Simulation summary

The band of the O-H stretch of hydrogen-bonded OH bonded to Si (one mode per cell) at the reacting site after the step O-SiMe3* + AlCl3 → O-AlCl2* + SiMe3Cl (earlier: SiMe3(NMe2) binds at O-H and loses NMe2 as HNMe2) on hydroxylated (101) face of α-cristobalite SiO₂ with 4.9 OH nm⁻² present as single silanols (1.6 nm² per periodic cell) was studied in DFT (PBEsol) (remark: not checked against measurements; the product may have lower forms; rough, from few k-points), where its IR band intensity per simulation cell (sum over both field directions parallel to the surface) equals 450 km/mol.